DFT results

| crystal | symmetry | system | theory | result |
|---|---|---|---|---|
| Nb3W2Mo | P4mm | (110) surface, 6.8 Å film | DFT (r2SCAN) | nearest-neighbor distance averaged over all atoms 2.717 angstrom; film thickness t from the outermost nuclear positions 4.684 angstrom; shortest nearest-neighbor distance 2.642 angstrom |
| Mg-Pt-Pd compound Mg<sub>2</sub>PtPd<sub>3</sub> | Cmmm | (010) surface plane, 12.1 Å thick | DFT (r2SCAN) | nearest-neighbor distance averaged over all atoms 2.719 angstrom; film thickness t from the outermost nuclear positions 10.11 angstrom; shortest nearest-neighbor distance 2.683 angstrom |
| SrTeF<sub>6</sub>(100) slab | C2/m | 8.9 Å thick | DFT (PBEsol) | nearest-neighbor distance averaged over all atoms 2.074 angstrom; film thickness t from the outermost nuclear positions 8.283 angstrom; shortest nearest-neighbor distance 1.890 angstrom |
| Ca-Ni-Al compound CaNiAl | - | slab model of the (010) surface, about 8 Å thick, orientation given in the ordered crystal's axes, with platinum in place of the outermost nickel | DFT (PBEsol) | nearest-neighbor distance averaged over all atoms 2.590 angstrom; out-of-plane distance between the outermost atoms 6.584 angstrom; nearest-neighbor distance between a substituted site and the rest of the film 2.436 angstrom |
| Fe-Pt-Ni compound Fe<sub>3</sub>Pt<sub>4</sub>Ni<sub>2</sub> | C2/m | (100) surface plane, 11.8 Å thick | DFT (r2SCAN) | nearest-neighbor distance averaged over all atoms 2.541 angstrom; film thickness t from the outermost nuclear positions 10.41 angstrom; shortest nearest-neighbor distance 2.427 angstrom |
| manganese cobalt germanide (MnCoGe) | P6<sub>3</sub>/mmc | (11-20) surface plane, 4.0 Å thick | DFT (PBEsol) | nearest-neighbor distance averaged over all atoms 2.447 angstrom; film thickness t from the outermost nuclear positions 2.445 angstrom; shortest nearest-neighbor distance 2.437 angstrom |
| Ba-Cu-Al compound BaCu<sub>2</sub>Al | P6<sub>3</sub>/mmc | (10-10) surface plane, 3.7 Å thick | DFT (r2SCAN) | nearest-neighbor distance averaged over all atoms 2.583 angstrom; film thickness t from the outermost nuclear positions 2.324 angstrom; shortest nearest-neighbor distance 2.370 angstrom |
| Ag-Zn compound AgZn<sub>4</sub> | Immm | (001) surface plane, 13.6 Å thick | DFT (r2SCAN) | nearest-neighbor distance averaged over all atoms 2.657 angstrom; film thickness t from the outermost nuclear positions 12.36 angstrom; shortest nearest-neighbor distance 2.594 angstrom |
| copper tin chloride (Cu<sub>2</sub>SnCl<sub>6</sub>) | R-3 | 2D form, 2-layer slab | HSE06+D3 | nearest-neighbor distance averaged over all atoms 2.281 angstrom; out-of-plane distance between the outermost atoms 9.017 angstrom; mean layer spacing 6.120 angstrom |
| V-Rh-Pt compound V<sub>3</sub>Rh<sub>2</sub>Pt | P4/mmm | (110) surface plane, 3.8 Å thick | DFT (r2SCAN) | nearest-neighbor distance averaged over all atoms 2.497 angstrom; film thickness t from the outermost nuclear positions 1.862 angstrom; shortest nearest-neighbor distance 2.459 angstrom |
| CuPtSb | Cmce | (001) surface, 12.9 Å film | DFT (r2SCAN) | nearest-neighbor distance averaged over all atoms 2.596 angstrom; film thickness t from the outermost nuclear positions 12.57 angstrom; shortest nearest-neighbor distance 2.531 angstrom |
| platinum digermanide | - | slab model of the (110) surface, around 11 angstroms thick, outermost platinum swapped out for iridium | DFT (PBEsol) | nearest-neighbor distance averaged over all atoms 2.512 angstrom; out-of-plane distance between the outermost atoms 8.442 angstrom; nearest-neighbor distance between a substituted site and the rest of the film 2.426 angstrom |
| Rh-Pt compound Rh<sub>3</sub>Pt | I4/mmm | (100) surface plane, 3.8 Å thick | DFT (r2SCAN) | nearest-neighbor distance averaged over all atoms 2.593 angstrom; film thickness t from the outermost nuclear positions 1.808 angstrom; shortest nearest-neighbor distance 2.585 angstrom |
| Li-Ba-Bi compound Li<sub>4</sub>BaBi<sub>2</sub> | R-3m | (10-10) surface plane, 4.2 Å thick | DFT (r2SCAN) | nearest-neighbor distance averaged over all atoms 2.781 angstrom; shortest nearest-neighbor distance 2.508 angstrom |
| Y2ScIn2 | P4/mbm | (100) surface, 15.6 Å film | DFT (r2SCAN) | nearest-neighbor distance averaged over all atoms 3.030 angstrom; film thickness t from the outermost nuclear positions 14.19 angstrom; shortest nearest-neighbor distance 2.878 angstrom |
| V<sub>4</sub>SiSb<sub>2</sub>(101) slab | I4/mcm | 6.3 Å thick | DFT (r2SCAN) | nearest-neighbor distance averaged over all atoms 2.455 angstrom; film thickness t from the outermost nuclear positions 5.281 angstrom; shortest nearest-neighbor distance 2.365 angstrom |
| MgCd<sub>2</sub>SSe<sub>2</sub>(010) slab | Cmc2<sub>1</sub> | 10.9 Å thick | hybrid DFT (HSE06) | nearest-neighbor distance averaged over all atoms 2.499 angstrom; film thickness t from the outermost nuclear positions 8.975 angstrom; shortest nearest-neighbor distance 2.329 angstrom |
| yttrium ruthenium oxide (YRuO<sub>4</sub>) | P2<sub>1</sub>/c | (001) surface plane, 10.8 Å thick | DFT (r2SCAN) | nearest-neighbor distance averaged over all atoms 1.950 angstrom; film thickness t from the outermost nuclear positions 10.03 angstrom; shortest nearest-neighbor distance 1.803 angstrom |
| Sr-Mg-Ag compound Sr<sub>2</sub>MgAg | P4/mmm | (110) surface plane, 11.1 Å thick | DFT (r2SCAN) | nearest-neighbor distance averaged over all atoms 3.303 angstrom; film thickness t from the outermost nuclear positions 8.602 angstrom; shortest nearest-neighbor distance 3.189 angstrom |
| Y<sub>4</sub>SnC<sub>2</sub>Bi(11-20) slab | P-6m2 | 7.2 Å thick | DFT (r2SCAN) | nearest-neighbor distance averaged over all atoms 2.495 angstrom; film thickness t from the outermost nuclear positions 6.368 angstrom; shortest nearest-neighbor distance 2.281 angstrom |
| Sr4In2Ga | - | (10-11) film, about 14 Å thick (on the ordered crystal's own axes), with Ba for the outermost Sr | DFT (PBEsol) | nearest-neighbor distance averaged over all atoms 3.331 angstrom; out-of-plane distance between the outermost atoms 13.09 angstrom; nearest-neighbor distance between a substituted site and the rest of the film 3.273 angstrom |
| calcium hafnium sulfide(100) slab | Pnma | 7.0 Å thick | hybrid DFT (HSE06) | nearest-neighbor distance averaged over all atoms 2.472 angstrom; film thickness t from the outermost nuclear positions 5.911 angstrom; shortest nearest-neighbor distance 2.347 angstrom |
| Au8Ga3Sn2 | C2/m | (100) surface, 6.7 Å film | DFT (r2SCAN) | nearest-neighbor distance averaged over all atoms 2.591 angstrom; film thickness t from the outermost nuclear positions 4.713 angstrom; shortest nearest-neighbor distance 2.532 angstrom |
| MgNiO3 | Pnma | (100) surface, 10.2 Å film | DFT (r2SCAN) | nearest-neighbor distance averaged over all atoms 1.858 angstrom; film thickness t from the outermost nuclear positions 9.336 angstrom; shortest nearest-neighbor distance 1.745 angstrom |
| Mg-Ru compound Mg<sub>3</sub>Ru | I4/mmm | (100) surface plane, 8.2 Å thick | DFT (r2SCAN) | nearest-neighbor distance averaged over all atoms 2.702 angstrom; film thickness t from the outermost nuclear positions 6.867 angstrom; shortest nearest-neighbor distance 2.583 angstrom |
| CaRu<sub>2</sub>GeAs(100) slab | I4mm | 8.4 Å thick | DFT (r2SCAN) | nearest-neighbor distance averaged over all atoms 2.544 angstrom; film thickness t from the outermost nuclear positions 6.510 angstrom; shortest nearest-neighbor distance 2.365 angstrom |
| Ti-Sn compound Ti<sub>2</sub>Sn | Pnma | (001) surface plane, 17.1 Å thick | DFT (r2SCAN) | nearest-neighbor distance averaged over all atoms 2.818 angstrom; film thickness t from the outermost nuclear positions 15.92 angstrom; shortest nearest-neighbor distance 2.731 angstrom |
| barium calcium copper oxide (BaCaCuO<sub>3</sub>) | C2/m | (100) surface plane, 12.4 Å thick | DFT (r2SCAN) | nearest-neighbor distance averaged over all atoms 2.127 angstrom; film thickness t from the outermost nuclear positions 10.18 angstrom; shortest nearest-neighbor distance 1.909 angstrom |
| La-Ir-Pd compound La<sub>2</sub>IrPd | Fm-3m | (110) surface plane, 10.1 Å thick | DFT (r2SCAN) | nearest-neighbor distance averaged over all atoms 2.880 angstrom; film thickness t from the outermost nuclear positions 7.834 angstrom; shortest nearest-neighbor distance 2.809 angstrom |
| hafnium tungsten oxide (HfWO<sub>4</sub>) | - | slab model of the (100) surface, thickness ≈ 10 Å, indexed as {110} in the underlying tetragonal cell, S substituted for the outermost O | DFT (PBEsol) | nearest-neighbor distance averaged over all atoms 2.045 angstrom; out-of-plane distance between the outermost atoms 10.76 angstrom; nearest-neighbor distance between a substituted site and the rest of the film 2.394 angstrom |
| Au-In-Al compound Au<sub>3</sub>InAl | P2<sub>1</sub>/m | (010) surface plane, 8.5 Å thick | DFT (r2SCAN) | nearest-neighbor distance averaged over all atoms 2.664 angstrom; film thickness t from the outermost nuclear positions 7.045 angstrom; shortest nearest-neighbor distance 2.597 angstrom |
| barium zinc germanide (Ba<sub>3</sub>Zn<sub>2</sub>Ge<sub>4</sub>) | C2/m | (001) surface plane, 8.9 Å thick | DFT (r2SCAN) | nearest-neighbor distance averaged over all atoms 2.784 angstrom; film thickness t from the outermost nuclear positions 6.549 angstrom; shortest nearest-neighbor distance 2.434 angstrom |